{"compound": "Mg₃SiS₄Br₂", "space_group": "P2₁", "method": "r2SCAN", "ΔE vs. competing phases [meV atom⁻¹]": 27}
{"compound": "barium vanadium hydride (BaV₂H₆)", "space_group": "Fd3̄m", "method": "r2SCAN", "ΔE vs. competing phases [meV atom⁻¹]": -6}
{"compound": "lithium orthovanadate", "space_group": "P6₃mc", "method": "r2SCAN", "ΔE vs. competing phases [meV atom⁻¹]": -149}
{"compound": "ScAlCO", "space_group": "R3̄m", "method": "r2SCAN+rVV10", "ΔE vs. competing phases [meV atom⁻¹]": 15}
{"compound": "NiFeO(AsO₄)", "space_group": "C2/c", "method": "r2SCAN+U", "ΔE vs. competing phases [meV atom⁻¹]": 26}
{"compound": "(POBr₃)₂(Br₂)", "space_group": "P1̄", "method": "r2SCAN+D4", "ΔE vs. competing phases [meV atom⁻¹]": 29}
{"compound": "Bi₂O₂(SeO₃)", "space_group": "Cmc2₁", "method": "r2SCAN", "ΔE vs. competing phases [meV atom⁻¹]": 26}
{"compound": "cesium nickel oxide (CsNiO₂)", "space_group": "C2/m", "method": "r2SCAN+U", "ΔE vs. competing phases [meV atom⁻¹]": -4}
{"compound": "ZnMn2GeN4", "space_group": "I-42m", "method": "r2SCAN", "ΔE vs. competing phases [meV atom⁻¹]": 173, "total DOS at the Fermi energy [per eV per atom]": 0.23}
{"compound": "SrReRhSi2", "space_group": "P4/nmm", "method": "r2SCAN", "ΔE vs. competing phases [meV atom⁻¹]": 65, "total DOS at the Fermi energy [per eV per atom]": 0.63}
{"compound": "CrVMoO6", "space_group": "P42nm", "method": "r2SCAN", "ΔE vs. competing phases [meV atom⁻¹]": 26, "total DOS at the Fermi energy [per eV per atom]": 0.31}
{"compound": "zirconium titanate", "space_group": "P2/c", "method": "r2SCAN", "ΔE vs. competing phases [meV atom⁻¹]": 5}
{"compound": "Mn₅P₂Se₂", "space_group": "Pccm", "method": "r2SCAN", "ΔE vs. competing phases [meV atom⁻¹]": 27}
{"compound": "Tm-Mg-Tl compound TmMg₅Tl₃", "space_group": "Amm2", "method": "r2SCAN", "ΔE vs. competing phases [meV atom⁻¹]": 22}
{"compound": "La₄O₄SeS", "space_group": "C2/m", "method": "PBE", "ΔE vs. competing phases [meV atom⁻¹]": 5}
{"compound": "sodium vanadium tungsten oxide (NaVWO₆)", "space_group": "P1̄", "method": "r2SCAN", "ΔE vs. competing phases [meV atom⁻¹]": 5}
{"compound": "monoclinic lithium manganese(III) oxide", "space_group": "C2/m", "method": "r2SCAN+U+rVV10", "ΔE vs. competing phases [meV atom⁻¹]": 19}
{"compound": "vanadium copper silicide (VCuSi₂)", "space_group": "P4/nmm", "method": "r2SCAN", "ΔE vs. competing phases [meV atom⁻¹]": 31}
{"compound": "iron(II,III) oxide", "space_group": "I4₁/amd", "method": "r2SCAN+U", "ΔE vs. competing phases [meV atom⁻¹]": 16}
{"compound": "VBO₄", "space_group": "I4̄", "method": "r2SCAN", "ΔE vs. competing phases [meV atom⁻¹]": 10}
{"compound": "calcium gadolinium copper germanide (CaGdCu₂Ge₂)", "space_group": "P3̄m1", "method": "r2SCAN", "ΔE vs. competing phases [meV atom⁻¹]": 0, "cohesive energy of the solid [eV atom⁻¹]": 4.23, "total DOS at the Fermi energy [per eV per atom]": 0.37}
{"compound": "YPt2Ga", "space_group": "Cmcm", "method": "r2SCAN", "ΔE vs. competing phases [meV atom⁻¹]": 23, "total DOS at the Fermi energy [per eV per atom]": 0.43}
{"compound": "Cs₃NiO₂(O₂)₂", "space_group": "P1̄", "method": "r2SCAN+U", "ΔE vs. competing phases [meV atom⁻¹]": 16}
{"compound": "Ca-Eu-Mg compound Ca₄Eu₂Mg₃", "space_group": "I4/mcm", "method": "PBE", "ΔE vs. competing phases [meV atom⁻¹]": 42}